Computed values

Mn4AuGeC2 (space group P-6m2) by r2SCAN -> ΔE_f -0.07 eV per atom
monoclinic Ni3ScP2 (space group #12) by r2SCAN -> ΔE_f -0.95 eV per atom
tetragonal InAg4Ca3 (space group #123) by r2SCAN -> ΔE_f -0.27 eV per atom
Mn6CoPt (space group P4/mmm) by r2SCAN -> ΔE_f -0.25 eV per atom
monoclinic AcHF10B2 (space group #11) by r2SCAN -> ΔE_f -3.32 eV per atom
monoclinic PdBa2Cl6 (space group #14) by r²SCAN+rVV10 -> ΔE_f -2.24 eV per atom
monoclinic Au5Pd5Sc2 (space group #12) by r2SCAN -> ΔE_f -0.61 eV per atom
InTlS2-III by r2SCAN -> ΔE_f -0.70 eV per atom
tetragonal NiNa2H5 (space group #123) by r2SCAN -> ΔE_f -0.25 eV per atom
monoclinic VTi2Te4 (space group #12) by r²SCAN+rVV10 -> ΔE_f -0.82 eV per atom
tetragonal Ag2Cu (space group #139) by r2SCAN -> ΔE_f 0.04 eV per atom
LaAu12Al6 (space group R-3m) by r2SCAN -> ΔE_f -0.39 eV per atom
hexagonal ordered Sc2CTe0.5Se0.5 (space group #187) by r2SCAN -> ΔE_f -1.21 eV per atom
tetragonal Pd2IrTi3 (space group #123) by r2SCAN -> ΔE_f -0.68 eV per atom
orthorhombic BiSn3 (space group #71) by r²SCAN+rVV10 -> ΔE_f 0.10 eV per atom
ZrSnSe4 (space group Pmn21) by r²SCAN+rVV10 -> ΔE_f -0.94 eV per atom